N vacancy near the interface of a Si3N4 layer on the polar faces of GaN, 5.5 Å into the amorphous Si3N4 from interface 1, the Ga face, (0001), of GaN against Si3N4, at a site bonded to 3 Si, Fermi level at the VBM of GaN, against N2 molecules / r²SCAN (remark: one site in one model; the defect moves or rebonds away from this site; not checked against measurements) / formation energy of the 0 charge state: 2.79 eV
amorphous InGaZnO4 with a low mass density of 5.24 g cm⁻³, O atom (bonded to 1 In and 2 Zn at 1.89 to 2.03 Å), defect-free, quenched sample 7 / LAK on r2SCAN geometries (remark: such values missed their lab check; a learned potential made the glass; the sign means little, as η is near 1) / ¹⁷O QCC (C_Q): -3.00 MHz
beta-N4Si3, P(Si)–V(N) pair, charge +1, spin 1/2, on the N site with 3 Si at a mean 1.74 Å, about C1 symmetry, nucleus: Si with 4 N at 1.72 to 1.75 Å, 2.91 Å from the atom with the most spin / HSE06 (remark: this charge is never the stable one; the isotropic part lacks core polarization) / smallest-magnitude principal value of the ²⁹Si hyperfine tensor: -20.2 MHz / ²⁹Si principal hyperfine coupling constant (intermediate in magnitude): -20.3 MHz / largest-magnitude principal value of the ²⁹Si hyperfine tensor: -26.2 MHz
gallium zinc oxide (amorphous, 1 Ga per 1 Zn), O atom (bonded to 3 Ga; 2.60 Å from the defect) at interstitial H (charge -1; as H on metal; nearest metals Zn at 1.7 Å, Zn at 1.8 Å, Ga at 2.5 Å, Zn at 3.1 Å and Ga at 3.3 Å) / HSE06 on r2SCAN geometries (remark: such values missed their lab check; a learned potential made the glass; usually not the lowest form at this charge) / ¹⁷O QCC (C_Q): 6.34 MHz
CH2N* ⟶ HCN* + H* at the Si-terminated (011) facet of RhSi (MnP structure type, lattice constants b < a < c) / rev-vdW-DF2 (remark: not checked against measurements) / reaction energy at infinite separation of the adsorbed species: 0.30 eV
amorphous In2O3, O atom (of a hydroxyl; neighbours In at 2.10 Å (which has 4 O), In at 2.13 Å (5 O); H at 0.983 Å; 0.98 Å from the defect) at interstitial H (charge +1; as a hydroxyl; nearest metals In at 2.7 Å, In at 2.8 Å, In at 3.1 Å, In at 3.2 Å and In at 3.2 Å) / r²SCAN (remark: such values missed their lab check; a learned potential made the glass; includes a lasting rearrangement of the glass; the sign means little, as η is near 1) / ¹⁷O QCC (C_Q): 6.54 MHz / quadrupole asymmetry parameter η: 0.88
Hf(OMe)4 adsorbed on Si(100)-(2×1), with one OH and one H on each dimer, and every OH on the same side of the row, coverage 0.85 per nm², intact / RPBE-D3//r2SCAN+rVV10 (remark: not checked against measurements; counts from the monomer, though the vapour can be largely dimers) / energy of adsorption, negative when adsorption is favorable: -1.05 eV
amorphous Ga-Zn oxide (Ga:Zn = 5:1), Ga atom (bonded to 4 O; 2.49 Å from the defect) at an O vacancy (charge 0; the missing O was bonded to 3 Ga; nearest metals Ga at 1.5 Å, Ga at 1.9 Å, Ga at 2.5 Å, Ga at 3.1 Å and Ga at 3.5 Å) / r²SCAN (remark: not checked against measurements; a learned potential made the glass; with the core hole its sign may differ) / initial-state chemical shift of the Ga 1s binding energy from its mean in the defect-free film: 0.15 eV / change in the atom's initial-state Ga 1s binding energy on introducing the defect: 0.02 eV
a-Al2O3 slab with 7.2 surface OH per nm², Mo(C6H6)2 adsorbed, 1.11 nm² cell / HSE06-D3(BJ)//r2SCAN+rVV10 (remark: not checked against measurements; a structure isn't fully relaxed; one patch of a glass that a learned potential made; the slab has a lower form) / non-dissociative adsorption energy (negative if bound): -1.03 eV
monoclinic (P21/c) phase of ZrO2 doped with Si at 6.25% of cation sites in a planar arrangement filling adjacent cation layers in sequence, perpendicular to the polar phase's c axis, stress-free, Zr30Si2O64 cell / LDA / mean static k value at fixed strain: 18.5 / smallest principal component of the clamped static dielectric tensor: 15.8 / middle eigenvalue of the static dielectric tensor at fixed strain: 18.7 / largest principal static dielectric constant at fixed strain: 21.1
TiO2 in the rutile structure with Al on 2 of the Ti sites and 1 O site left vacant in 8 formula units, lowest arrangement found, (101) film at +1% biaxial strain, space group P1, the ideal rutile cell's axes / PBEsol on r2SCAN+rVV10 geometries (remark: not checked against measurements) / ⟨Z*_aa⟩ of Al: 3.44 e / avg. Al Born effective charge (BEC, bb component): 3.46 e / average Born effective charge of Al along the c axis: 3.52 e / ⟨Z*_aa⟩ of Ti: 5.09 e / avg. Ti Born effective charge (BEC, bb component): 5.11 e / average Born effective charge of Ti along the c axis: 6.37 e
a-InGaZnO (In:Ga:Zn = 10:1:1), In atom (bonded to 5 O at 2.08 to 2.22 Å), defect-free, quenched sample 3 / LAK on r2SCAN geometries (remark: such values missed their lab check, which had only other elements; a learned potential made the glass) / QCC C_Q for In-115: 124 MHz
tris(N,N'-diisopropylformamidinato)yttrium adsorbed on α-cristobalite SiO2(101) with 4.9 single silanols per nm², coverage 0.61 per nm², intact / r2SCAN+rVV10 / q_ads (Bader, net): 0.10 e / VL shift upon adsorption: -0.71 eV
polar orthorhombic Hf0.5Zr0.5O2 (space group 29) with cation-site Be at 3.12% and compensating O vacancies on 1.56% of the O sublattice, (001) film at +2% biaxial strain, one quasi-random Zr16Hf15BeO63 cell / r2SCAN+rVV10 / effective coordination of Be atoms: 3.0 / average first-shell bond length of Be: 1.570 Å / effective coordination of Hf atoms: 6.5 / average first-shell bond length of Hf: 2.138 Å / effective coordination of Zr atoms: 6.5 / average first-shell bond length of Zr: 2.152 Å
a-InGaZnO (In:Ga:Zn = 1:1:2), In atom (neighbours O at 2.06, 2.10, 2.11, 2.17 and 2.17 Å; nearest metal Zn at 3.07 Å; 4.1 Å from the defect) at an O vacancy (charge +1; the missing O was bonded to 3 In and 1 Zn; nearest metals In at 2.0 Å, Zn at 2.0 Å, In at 2.4 Å, In at 2.8 Å and Zn at 3.7 Å) / HSE06 on r2SCAN geometries (remark: not checked against measurements; a learned potential made the glass; this method's Ga and In couplings were 30 to 70% too small in two measured radicals; the isotropic part lacks core polarization; this form is never the stable one in HSE06) / isotropic ¹¹⁵In HFCC: 169 MHz / ¹¹⁵In hyperfine interaction along the principal axis of weakest coupling: 165 MHz / ¹¹⁵In hyperfine interaction along the principal axis of second-strongest coupling: 166 MHz / ¹¹⁵In hyperfine interaction along the principal axis of strongest coupling: 177 MHz
an isolated pair of neutral O and Cu atoms, lowest electronic state found, head-on collision, by centre-of-mass energy / scalar-relativistic CCSD(T) (remark: not checked against measurements) / r_min at 1000 eV: 0.3862 Å / r_min at 3000 eV: 0.2425 Å